Computed values

formula; space group; case; theory; remark; result
Ir(cyclo[C(CHCH3)CHCHCHCH])(cod) adsorbed on Ir(111); -; cod: 1,5-cyclooctadiene; optB88-vdW//rev-vdW-DF2; the same calculation in rev-vdW-DF2 missed its lab check; E_f [reference phases: Ir(s), CH4(g), H2(g)] 11.68 eV
S segregant at the coincidence interface between Mo(110) and β-Si3N4(0001); -; substitution at the most compressed Mo site, coverage one solute per 1.05 nm², 15 and 2 surface cells matched, relative rotation 19.5°, Si3N4 strained 3.6% and 1.5%; r2SCAN; "not checked against measurements; an idealized interface, with no sites tried inside the Si3N4"; segregation energy ΔE_seg from a bulk Mo substitutional site (negative if bound) -1.20 eV
the reaction CH2NH* → CH2N* + H* on W(110); -; -; harmonic transition-state theory on r2SCAN+rVV10//rev-vdW-DF2; the same calculation in rev-vdW-DF2 missed its lab check on barriers; "base-10 logarithm of the forward reaction rate constant in s⁻¹ at 200 °C 2.4; base-10 logarithm of the forward reaction rate constant in s⁻¹ at 300 °C 4.3; base-10 logarithm of the forward reaction rate constant in s⁻¹ at 400 °C 5.7; log10 of the reverse rate constant in s⁻¹ at 300 °C, per site at unit coverages -2.2; log10 γ at 300 °C, γ = reaction probability per gas-surface collision 0.0"
gas-phase dissociative ionization e⁻ + SiCpF3 → SiF3⁺ + Cp + 2 e⁻; -; -; r2SCAN-D4//ωB97X-D3(BJ); not checked against measurements; thermodynamic threshold (T = 0 K) 12.47 eV
V–W pair (neutral atoms, isolated); -; lowest-energy state found, zero impact parameter, as a function of c.m. collision energy; scalar-relativistic CCSD(T); "not checked against measurements; lacks spin-orbit coupling, which matters here"; "classical turning point at 1 eV 1.552 angstrom; classical turning point at 3 eV 1.499 angstrom; classical turning point at 10 eV 1.390 angstrom; classical turning point at 30 eV 1.241 angstrom"
α-ThSi2-type LaSi2; I41/amd; r2SCAN structure; r2SCAN; -; average Fermi velocity 7.24 ×10⁵ m/s
peroxide defect formed by hole self-trapping (charge state +2) in amorphous In-Ga-Zn-O (In:Ga:Zn = 2:3:1); -; within a few Å of an O site at EV, original Ga–O bond distances 1.80/1.90/2.01 Å, EF = EC, relative to the defect-free film; HSE06 (relaxed in HSE06); "a learned potential made the glass; not checked against measurements, and a related check on crystals missed; one site in one model"; ΔEf (charge +2) 4.08 eV
amorphous InGaZnO4 with 6.9 OH per nm²; -; "surface Zn atom (bonded to 4 O; 2.6 Å below the adsorbate-free surface's top heavy atom) beside the adsorbed product of the step O-H* + O-Mg(C5H5)* → (O)2Mg* + CpH (earlier: MgCp2 binds at O-H and loses Cp as CpH), coverage 0.86 per nm²"; HSE06 ΔSCF on r2SCAN+rVV10 geometries; "its lab check passed, but had no case like this; one small patch, and a learned potential made the glass; the surface is metastable, as it has a lower form; the product may have lower forms"; Zn 2p3/2 chemical shift referenced to the substrate's own Zn 2p3/2 line 0.51 eV
amorphous In-Zn oxide (In:Zn = 1:2); -; Zn atom (bonded to 4 O at 1.98 to 2.11 Å), defect-free, quenched sample 2; LAK on r2SCAN geometries; "such values missed their lab check; a learned potential made the glass"; C_Q(⁶⁷Zn) 26.7 MHz
amorphous SiO2 with 4.1 OH/nm²; -; "reaction Mo(CO)6 → Mo(CO)5* + CO at a full inhibitor layer of trimethoxy(phenyl)silane (bound by SiPh(OMe)3 + H* → SiC8H11O2* + CH4O; 2.1 per nm²), less one molecule per cell,, 10 Pa gas pressure, 1.45 nm² cell"; transition-state theory on rev-vdW-DF2//r2SCAN+rVV10; "not checked against measurements; one patch of a glass that a learned potential made; the reference layer relaxed to a lower form; the slab has a lower form; with estimated vibrations"; "kB T² d ln k/dT for the reaction from the adsorbed state at 250 °C 1.30 eV; log10 k_fwd (k_fwd in s⁻¹, adsorbed reactant) at 250 °C -0.3; log10 kr (reverse reaction, kr in s⁻¹) at 250 °C 8.0; log10 of the probability of reaction per gas-surface collision at 250 °C -11.4"
amorphous Si3N4 with 4.3 NH2 and 4.3 NH per 100 Å² of surface; -; reaction WCl5 → WCl5* (in which the surface's Si-N bond parts), 1.16 nm² surface unit cell; rev-vdW-DF2//r2SCAN+rVV10; "not checked against measurements; its edge-sharing tetrahedra may be unusually reactive; one patch of a glass that a learned potential made; the slab has a lower form"; reaction energy to the adsorbed products, relative to the separated reactants -1.47 eV
Mn–Zr pair (neutral atoms, isolated); -; lowest-energy state found, zero impact parameter, as a function of c.m. collision energy; scalar-relativistic ωB97M-V; not checked against measurements; "classical turning point at 1 eV 1.768 angstrom; classical turning point at 3 eV 1.599 angstrom; classical turning point at 10 eV 1.400 angstrom; classical turning point at 30 eV 1.217 angstrom; classical turning point at 100 eV 0.995 angstrom; classical turning point at 300 eV 0.797 angstrom"